At the PBEsol level, Cu3Co4Ni5 (Pmm2, no. 25) (under 5 GPa) shows a mean density of states in a window of roughly ±0.4 eV centred on E_F of 1.294 states/eV per atom, an electron spin polarization in an energy window around E_F of -62.31 % and a maximum spin magnetic moment on a single atom of 1.663 μB.
According to HSE06, In6AlP3As4 (R3m, no. 160) has a mean density of states in a window of roughly ±0.4 eV centred on E_F of 0.335 states/eV per atom.
At the TASK level, FePdSe4 (P21/c) shows a mean density of states in a window of roughly ±0.4 eV centred on E_F of 0.602 states/eV per atom.
At the LDA level, RhSn2 (Cmce, no. 64) (+2% [100] uniaxial strain) (remark: doubtful: the average over energy may be far from the value at the Fermi level itself, and can even change the other way) shows a mean density of states in a window of roughly ±0.4 eV centred on E_F of 0.384 states/eV per atom.
At the optB88-vdW level, IrAlO4 (I4_1md, no. 109) shows a mean density of states in a window of roughly ±0.4 eV centred on E_F of 0.324 states/eV per atom.
According to r2SCAN+D3(BJ), Ta4Te7S (Pm, no. 6) (under biaxial strain of +1.5% in the (001) plane) has a mean density of states in a window of roughly ±0.4 eV centred on E_F of 0.506 states/eV per atom, a strain energy per atom of 5.269 meV atom⁻¹ and an avg. in-plane stress (+ = tension) of 2.110 GPa.
At the r2SCAN level, Ag3TeSe4 (Cmmm) (remark: doubtful) shows a mean density of states in a window of roughly ±0.4 eV centred on E_F of 0.441 states/eV per atom.
According to r2SCAN, RuInO4 (P2_1/c, no. 14) (under biaxial strain of +1.5% in the (001) plane) has a mean density of states in a window of roughly ±0.4 eV centred on E_F of 0.201 states/eV per atom, an electron spin polarization in an energy window around E_F of 52.80 %, a maximum spin magnetic moment on a single atom of 1.978 μB, a strain energy per atom of 3.877 meV atom⁻¹ and an avg. in-plane stress (+ = tension) of 3.798 GPa.
At the MVS level, TiWMn4 (P-3m1, no. 164) shows a mean density of states in a window of roughly ±0.4 eV centred on E_F of 1.267 states/eV per atom.
At the r2SCAN level, TaW3Co8 (P-4m2, no. 115) shows a mean density of states in a window of roughly ±0.4 eV centred on E_F of 1.040 states/eV per atom, an electron spin polarization in an energy window around E_F of -22.56 % and a maximum spin magnetic moment on a single atom of 1.856 μB.
At the r2SCAN+D3(BJ) level, TaW2ReS8 (Cm, no. 8) (ε = +2% along [001], all other strain components zero) shows a mean density of states in a window of roughly ±0.4 eV centred on E_F of 0.326 states/eV per atom, a strain energy per atom of 4.868 meV atom⁻¹ and a uniaxial stress (tension positive) of 4.255 GPa.
At the PBEsol level, Ga6AsBi5 (R3) shows a mean density of states in a window of roughly ±0.4 eV centred on E_F of 0.108 states/eV per atom.
At the HSE03 level, Ti12CO3N2 (Cmm2, no. 35) shows a mean density of states in a window of roughly ±0.4 eV centred on E_F of 0.423 states/eV per atom.
According to GFN1-xTB (tight binding), SnPt4S7Se3 (P3m1, no. 156) (under 3 GPa) has a mean density of states in a window of roughly ±0.4 eV centred on E_F of 0.196 states/eV per atom.
At the r2SCAN level, Nb5B6 (Cmmm) (+1.5% uniaxial strain along [010], other dimensions held) shows a mean density of states in a window of roughly ±0.4 eV centred on E_F of 0.285 states/eV per atom, a strain energy per atom of 3.970 meV atom⁻¹ and a uniaxial stress (tension positive) of 7.835 GPa.
According to PBEsol, Ru6Cu2IrCo6 (Cm, no. 8) (-0.8% [001] uniaxial strain) (remark: not the ground state) has a mean density of states in a window of roughly ±0.4 eV centred on E_F of 1.338 states/eV per atom, an electron spin polarization in an energy window around E_F of -11.94 %, a maximum spin magnetic moment on a single atom of 1.317 μB, a strain energy per atom of 1.011 meV atom⁻¹ and a uniaxial stress (tension positive) of -3.493 GPa.
At the HSE06 level, La2Cu2ZnCd (P-3m1) shows a mean density of states in a window of roughly ±0.4 eV centred on E_F of 0.663 states/eV per atom.
At the HSE06 level, PuGa3 (Pm-3m) shows a mean density of states in a window of roughly ±0.4 eV centred on E_F of 0.582 states/eV per atom and a maximum spin magnetic moment on a single atom of 5.230 μB.
At the HISS level, ScTaZn4 (P6_3mc, no. 186) shows a mean density of states in a window of roughly ±0.4 eV centred on E_F of 0.742 states/eV per atom.
According to LDA, NpCuTe2 (P2_1/c, no. 14) has a mean density of states in a window of roughly ±0.4 eV centred on E_F of 1.854 states/eV per atom, an electron spin polarization in an energy window around E_F of 97.79 % and a maximum spin magnetic moment on a single atom of 3.685 μB.
At the MGGAC level, Pb2CuFeO3S (P4/nmm, no. 129) shows a mean density of states in a window of roughly ±0.4 eV centred on E_F of 0.272 states/eV per atom, an electron spin polarization in an energy window around E_F of -46.32 % and a maximum spin magnetic moment on a single atom of 4.062 μB.
According to MS-B86bl, Hf2Nb3WN6 (Amm2, no. 38) has a mean density of states in a window of roughly ±0.4 eV centred on E_F of 0.303 states/eV per atom.
At the vdW-DF2 level, SrCuZnAs2 (F222, no. 22) (I-4m2 configuration) shows a mean density of states in a window of roughly ±0.4 eV centred on E_F of 0.371 states/eV per atom.
At the r2SCAN level, UCo2Si2 (Fmmm, no. 69) shows a mean density of states in a window of roughly ±0.4 eV centred on E_F of 0.670 states/eV per atom, an electron spin polarization in an energy window around E_F of 17.06 % and a maximum spin magnetic moment on a single atom of 2.107 μB.
At the mBEEF level, Pb2CdSnTe4 (Cccm, no. 66) (-1.6% [100] uniaxial strain) shows a mean density of states in a window of roughly ±0.4 eV centred on E_F of 0.091 states/eV per atom.
According to PBEsol, AgPAsN (P1, no. 1) (remark: doubtful: the cells may differ in a second way, such as a distortion that only some of them made, so their differences needn't come from the stated change) has a mean density of states in a window of roughly ±0.4 eV centred on E_F of 0.169 states/eV per atom and a ΔE vs. I212121 order of 34.67 meV atom⁻¹.
According to PBEsol, Ta4Co3Ir3Al6 (C2, no. 5) has a mean density of states in a window of roughly ±0.4 eV centred on E_F of 0.805 states/eV per atom, an electron spin polarization in an energy window around E_F of -5.03 %, a maximum spin magnetic moment on a single atom of 0.756 μB and a total energy minus that of the Fmm2 configuration in which 75% of pairs are unlike of -1.137 meV atom⁻¹.
According to MS1, ZrNbMo2Cr4C4 (I4mm) (at 5 GPa) has a mean density of states in a window of roughly ±0.4 eV centred on E_F of 0.580 states/eV per atom.
According to PBEsol, La5Nb2O12 (C2/m, no. 12) (+0.75% [100] uniaxial strain) has a mean density of states in a window of roughly ±0.4 eV centred on E_F of 0.104 states/eV per atom, a strain energy per atom of 0.418 meV atom⁻¹ and a uniaxial stress (tension positive) of 1.244 GPa.
At the HSE06 level, LuPdAl (Pnma, no. 62) (-3% [001] uniaxial strain) shows a mean density of states in a window of roughly ±0.4 eV centred on E_F of 0.345 states/eV per atom, a strain energy per atom of 4.550 meV atom⁻¹ and a uniaxial stress (tension positive) of -2.607 GPa.
According to PBEsol, Zn5SnSe4Te2 (Pmm2, no. 25) has a mean density of states in a window of roughly ±0.4 eV centred on E_F of 0.335 states/eV per atom.
According to r2SCAN, Li2CaAsP (Fmm2, no. 42) (Fmm2 configuration) has a mean density of states in a window of roughly ±0.4 eV centred on E_F of 0.106 states/eV per atom and a ΔE vs. I4mm order of -1.018 meV atom⁻¹.